First-principles data

LiSiBS4 [I-4] was studied in DFT-HSE06, where its theoretical smallest direct gap equals 4.06 eV and its theoretical band gap including spin-orbit coupling equals 4.05 eV.

Within r2SCAN+U, CsCuAsO4 [C2/m] is found to have a theoretical smallest direct gap of 2.41 eV.

NaAgFeCl5 [C2/c] was studied in r2SCAN+U+rVV10, where its theoretical smallest direct gap equals 1.85 eV.

Ca2BiIrO6 [R-3] was studied in DFT-HSE06, where its theoretical smallest direct gap equals 1.33 eV.

BaCeS3 [Pnma] was studied in DFT-HSE06, where its theoretical smallest direct gap equals 2.21 eV, its theoretical band gap including spin-orbit coupling equals 2.04 eV and its theoretical minimum vertical band gap in the presence of SOC equals 2.08 eV.

TcSe3O4 [Pm] was studied in DFT-HSE06, where its theoretical smallest direct gap equals 0.65 eV, its theoretical band gap including spin-orbit coupling equals 0.52 eV and its theoretical minimum vertical band gap in the presence of SOC equals 0.65 eV.

LiV2O6H [C2/c] was studied in DFT-HSE06, where its theoretical smallest direct gap equals 4.53 eV and its theoretical band gap including spin-orbit coupling equals 4.48 eV.

Within DFT-r2SCAN, Zn4AsNBr2 [I-4] is found to have a theoretical smallest direct gap of 1.67 eV.

Fr2K5O2Br3 [I4/mmm] was studied in r2SCAN+rVV10, where its theoretical smallest direct gap equals 1.31 eV, its theoretical band gap including spin-orbit coupling equals 1.30 eV and its theoretical minimum vertical band gap in the presence of SOC equals 1.30 eV.

Rb3FeSe4 [C2] was studied in DFT-HSE06, where its theoretical smallest direct gap equals 1.81 eV.

Within DFT-HSE06, CsAgB2Br8 [P-3] is found to have a theoretical smallest direct gap of 4.82 eV and a theoretical band gap including spin-orbit coupling of 4.63 eV.

Within r2SCAN+U, Sr2UO4 [Pbam] is found to have a theoretical smallest direct gap of 1.33 eV and a theoretical band gap including spin-orbit coupling of 1.18 eV.

Within DFT-HSE06, Rb2SmTbO4 [P2/m] (remark: 4f levels left out) is found to have a theoretical smallest direct gap of 4.97 eV.

Within DFT-HSE06, K3Tl3MnO8 [R-3m] is found to have a theoretical smallest direct gap of 2.39 eV and a theoretical band gap including spin-orbit coupling of 2.26 eV.

Measurements on SrP2O6 (amorphous) find an optical gap of 6.8 eV (VUV transmission edge). Within DFT-HSE06, SrP2O6 [P-1] is found to have a theoretical smallest direct gap of 7.31 eV and a theoretical band gap including spin-orbit coupling of 7.21 eV.

Tl3NpSb2Se6 [C2/m] was studied in DFT-HSE06, where its theoretical smallest direct gap equals 1.32 eV.

C10H7BrN2 [P2_1/c] was studied in DFT-HSE06, where its theoretical smallest direct gap equals 4.04 eV and its theoretical band gap including spin-orbit coupling equals 4.02 eV.

K6Hg3F14 [P3] was studied in DFT-r2SCAN, where its theoretical smallest direct gap equals 0.59 eV and its theoretical band gap including spin-orbit coupling equals 0.53 eV.

Within r2SCAN+U, Ca6VO8 [I4/mmm] is found to have a theoretical smallest direct gap of 1.16 eV.

Li2CoGaF8 [Cmmm] was studied in DFT-HSE06, where its theoretical smallest direct gap equals 4.37 eV.

Within DFT-r2SCAN, Na3PtRh3O8 [R-3m] is found to have a theoretical smallest direct gap of 1.72 eV and a theoretical band gap including spin-orbit coupling of 1.73 eV.

Within DFT-HSE06, SrInF5 [C2/c] is found to have a theoretical smallest direct gap of 6.85 eV and a theoretical band gap including spin-orbit coupling of 6.85 eV.

Within DFT-HSE06, K2CuF8 [C2/m] is found to have a theoretical smallest direct gap of 2.31 eV.

In the lab, ZnSe (zincblende, F-43m) shows a band gap of 2.7 eV (298 K). 6H-ZnSe [P63mc] was studied in DFT-HSE06, where its theoretical smallest direct gap equals 2.43 eV, its theoretical band gap including spin-orbit coupling equals 2.29 eV and its theoretical minimum vertical band gap in the presence of SOC equals 2.29 eV.

Within DFT-HSE06, Rb2MoOBr5 [I4mm] is found to have a theoretical smallest direct gap of 2.61 eV.

KSrPmBr6 [P-31c] was studied in DFT-HSE06 (remark: 4f levels left out), where its theoretical smallest direct gap equals 5.55 eV.

C10H6F3LiN6 [P-1] was studied in r2SCAN+rVV10, where its theoretical smallest direct gap equals 3.75 eV.

Within DFT-HSE06, K8As2O [P-1] is found to have a theoretical smallest direct gap of 0.26 eV, a theoretical band gap including spin-orbit coupling of 0.16 eV and a theoretical minimum vertical band gap in the presence of SOC of 0.21 eV.

Within DFT-HSE06, MgCo2F6 [R3] is found to have a theoretical smallest direct gap of 4.80 eV.

Within DFT-HSE06, Cs2Pd3S4 [Fmmm] is found to have a theoretical smallest direct gap of 2.49 eV and a theoretical band gap including spin-orbit coupling of 2.34 eV.

SrTeS3 [Pna2_1] was studied in DFT-HSE06, where its theoretical smallest direct gap equals 2.01 eV, its theoretical band gap including spin-orbit coupling equals 1.93 eV and its theoretical minimum vertical band gap in the presence of SOC equals 1.93 eV.

Within DFT-HSE06, Cu3GeO2(PO4)2 [P2_1/m] is found to have a theoretical smallest direct gap of 4.23 eV.